Computed values

NaYCu2As2 [P-3m1] by r2SCAN -> E_form -0.78 eV/atom